| crystal | symmetry | method | volume [Å³ per atom] |
|---|---|---|---|
| Pb4Sn2S3Te3 | P3m1, #156 | PET-OMAD-S (machine-learned potential) | 29 |